First-principles data

Q: What does v2-sregTM give for copper zinc gallium telluride (Cu₂ZnGaTe₄) in Fmm2, no. 42?
A: The density of states within about 0.4 eV of the Fermi energy is 0.438 states/eV per atom.

Q: What does r²SCAN give for LuPdAl intermetallic in Pnma, no. 62 (uniaxial strain ε = -1.5% along [001])?
A: The density of states within about 0.4 eV of the Fermi energy is 0.428 states/eV per atom, the E_strain is 1.059 meV/atom and the stress along the uniaxial loading direction (positive for tension) is -1.296 GPa.

Q: What does r²SCAN give for Y₄ZnPdAu₂Al₈ in Cm, no. 8 (uniaxial strain ε = +1.5% along [001])?
A: The density of states within about 0.4 eV of the Fermi energy is 0.340 states/eV per atom, the E_strain is 2.035 meV/atom and the stress along the uniaxial loading direction (positive for tension) is 2.266 GPa.

Q: What does HSE give for Au₆Sn₅ intermetallic in C2/c, no. 15?
A: The density of states within about 0.4 eV of the Fermi energy is 0.321 states/eV per atom.

Q: What does OFR2 give for tin silicide (SnSi₂) in Pmna, no. 53 (uniaxial strain ε = +3% along [010])?
A: The density of states within about 0.4 eV of the Fermi energy is 0.154 states/eV per atom.

Task: estimate the optPBE-vdW result for VSnPt2S8 in P3m1.
Answer: density of states within about 0.4 eV of the Fermi energy 0.307 states/eV per atom, spin polarization around the Fermi energy 63.08 % and maximum atom-resolved spin moment 1.208 Bohr magnetons

Task: estimate the OFR2 result for Zr₈Fe₃Pt intermetallic in C222, no. 21 (shear strain of +1.2% between the [001] and [010] directions).
Answer: density of states within about 0.4 eV of the Fermi energy 1.062 states/eV per atom

Task: estimate the HSE12s result for ordered Zr₂Al₀.₅In₀.₅ in Cm, no. 8.
Answer: density of states within about 0.4 eV of the Fermi energy 0.776 states/eV per atom

Q: What does AM05 give for nickel platinum silicide (NiPt₃Si₈) in Pm3̄m, no. 221?
A: The density of states within about 0.4 eV of the Fermi energy is 0.312 states/eV per atom.

Q: What does BEEF-vdW give for BaLuP₂O₈ in P3̄m1, no. 164?
A: The density of states within about 0.4 eV of the Fermi energy is 0.818 states/eV per atom.

Q: What does rev-vdW-DF2 give for Zr2SnTiTe8 in C2/m (+1.5% biaxial strain in the (001) plane)?
A: The density of states within about 0.4 eV of the Fermi energy is 0.485 states/eV per atom, the E_strain is 2.301 meV/atom and the ⟨σ_∥⟩ (tension positive) is 0.889 GPa.

Q: What does BEEF-vdW give for Mn3Al5 in Cmmm?
A: The density of states within about 0.4 eV of the Fermi energy is 0.524 states/eV per atom and the maximum atom-resolved spin moment is 2.478 Bohr magnetons.